Computed values

Calculations on Al5P4Sb (Imm2) with PBE yield a density of 2.815 g/cm³, a mean distance to the nearest neighbour of 2.412 Å, a lattice constant a of 3.990 Å, a lattice constant b of 19.99 Å, a lattice constant c of 5.631 Å and a mean distance from Al to its 4 nearest neighbours of 2.447 Å.
With LDA, we obtain for a W dopant on a Nb site in BNbO4 (I41/amd) (site fraction 1/6) a calculated widest gap near the Fermi level of 2.541 eV and a calculated gap between filled and empty levels of 0.181 eV.
With PBE, we obtain for Cd2Zn3O5 (Imm2) a volume of 14.0 Å³ per atom.
With PBEsol, we obtain for the (11-20) surface of AgAl (P-6m2) (7.3 Å film) a work function of 4.23 eV.
Calculations on AgCuAu2Sn2 (Cmcm) with PBE yield a volume of 20.0 Å³ per atom.
With PBEsol, we obtain for a neutral Al vacancy defect in Cu3In2AlO6 (P-3m1) (48 atoms/cell) a calculated gap between filled and empty levels of 0.000 eV.
Calculations on the HfZrN2(11-20) surface (P-6m2) (9.4 Å thin film) with PBEsol yield a surface energy of 2.83 J/m².
With PBEsol, we obtain for a neutral P vacancy defect (next to 3 Mn and 6 Ni) in MnNiP (P-62m) (27 atoms/cell) a mean outward shift of the defect site's first shell of neighbours of -0.049 Å and a largest shift of a host atom of 0.102 Å.